Simulation summary

Within DFT (PBEsol), AuGeSb [P3m1] is found to have a density of states N(E) averaged over approximately EF ± 0.4 eV of 0.444 states/eV per atom and a maximum zone-centre vibrational frequency of the computational cell of 147.9 1/cm.
Within optB88-vdW, monoclinic Ge₂Ru [#12] (under 5 GPa pressure) is found to have a density of states N(E) averaged over approximately EF ± 0.2 eV of 0.221 states/eV per atom.
Within MACE-MPA-0+D3(BJ) (machine-learned potential), monoclinic Al₈C₂OS₇ [#8] is found to have a maximum zone-centre vibrational frequency of the computational cell of 725.9 1/cm.
tetragonal Rh₄RuTi₅ [#123] was studied in SevenNet-0 (machine-learned potential) (remark: doubtful: it relaxed to a cell whose proportions differ from the given one's by over 8%), where its elastic modulus C44 equals 36.88 GPa, its Voigt-Reuss-Hill Poisson ratio ν_VRH equals 0.448, its polycrystalline longitudinal sound velocity equals 5.008 km/s, its aggregate shear-wave velocity VS equals 1.543 km/s and its Debye temperature derived from elastic moduli equals 212.2 K.
tetragonal AlB₂N₃ [#119] (biaxial ε∥ = +0.75%, (110) plane) was studied in HSE12, where its computed minimum direct band gap equals 5.428 eV.
Within MS-PBEl, hexagonal PtRhSi₂Ti₂ [#187] is found to have a formation energy per atom of -0.89 eV/atom.
Pb3Zn2Se2Te3 [R3m] (on the lattice of Hg3Zn2Se2Te3) was studied in r2SCAN meta-GGA (remark: without LO-TO splitting), where its top zone-centre optical mode equals 231 1/cm.
monoclinic AsBa [#12] was studied in HSE06 hybrid DFT (remark: doubtful), where its computed minimum direct band gap equals 0.489 eV.